DFT results

Formula & Space group & Method & Volume [Å³ per atom] \\
\hline
Hf2ZrC3 & Immm & GGA-PBE & 12.7 \\
RhAl3 & P4/mmm & MACE-MPA-0 (machine-learned potential) & 15.2 \\